First-principles data

| Formula | Space group | Case | Theory | Remark | Result |
|---|---|---|---|---|---|
| Li3Ag intermetallic | Fm-3m, cubic | (001) biaxial strain, ε = +2.4% | DFT-LDA | - | near-Fermi-level density of states (DOS, window half-width ≈ 0.2 eV) 0.370 states/eV per atom; average vF 7.575 10⁵ m/s |
| cadmium zinc telluride CdZn3Te4 | Amm2, orthorhombic | ε_[001] = +0.8%, uniaxial | PET-MAD-S 1.6 (machine-learned potential) | - | elastic strain energy 0.237 meV per atom; uniaxial stress (+ tensile, − compressive) 0.301 GPa |
| MgZrBi2 | R-3m | - | MACE-MPA-0 (machine-learned potential) | - | elastic stiffness coefficient c44 26.18 GPa; Poisson's ratio (Voigt–Reuss–Hill average) 0.327; longitudinal sound velocity vl (polycrystalline) 3.102 km s⁻¹; shear sound speed (polycrystalline) 1.573 km s⁻¹; elastic Debye temperature θD 173.9 K |
| half-Heusler TaFeSb | - | (001) biaxial strain, ε = -1% | DFT-LDA | - | hole effective mass (harmonic mean over directions) 0.924 m0 |
| rubidium potassium chloride RbKCl2 | P4/mmm, tetragonal | ε_[100] = +0.5%, uniaxial | PW91 | - | average volume per atom 35.4 Å3/atom |
| WTe2 | - | sheet, +1.6% biaxial strain in its plane | CHGNet 0.3.0 (machine-learned potential) | - | elastic strain energy 2.887 meV per atom; average in-plane stress (tensile positive) 0.706 N/m |
| strontium lead ruthenium oxide SrPbRu2O6 | P4/mmm, tetragonal | - | DFT-LDA | doubtful | near-Fermi-level density of states (DOS, window half-width ≈ 0.2 eV) 0.883 states/eV per atom |
| zirconium titanium oxide ZrTi3O8 | P-4m2, tetragonal | (001) biaxial strain, ε = -2.4% | GFN1-xTB (tight binding) | - | average volume per atom 10.9 Å3/atom |
| K4NCl | P-6m2 | - | vdW-DF | doubtful: it includes the strain energy of another functional's geometry | formation energy -0.47 eV/atom |
| CoAg2Cu intermetallic | Pmm2, orthorhombic | at a pressure of 9 GPa | DFT-LDA | - | near-Fermi-level density of states (DOS, window half-width ≈ 0.2 eV) 0.902 states/eV per atom; spin polarization near EF -68.33 %; largest single-site spin moment (m_max) 1.600 Bohr magnetons |
| NiAl7 | C2/m | -1.5% biaxial strain in the (001) plane | DFT (PBEsol) | - | unit-cell edge length a 17.65 Å; lattice parameter b 2.778 Å; cell parameter along the c axis 4.822 Å; ρ 3.486 g/cm³; mean distance to the closest neighbouring atom 2.649 Å; shortest Ni–neighbor distance in the first coordination shell 2.551 Å |
| lutetium palladium germanide LuPdGe | P63mc, hexagonal | - | PW91 | - | lowest zone-centre optic mode frequency (negative when imaginary) 71.91 1/cm |